With PBE, we obtain for monoclinic scandium aluminum gallium nitride Sc₂AlGaN₄ (Cm, No. 8) a longitudinal sound speed in the polycrystalline material of 8.654 km s⁻¹, a S-wave velocity of the polycrystalline material of 5.043 km s⁻¹ and a Debye temperature from elastic constants of 762.2 K.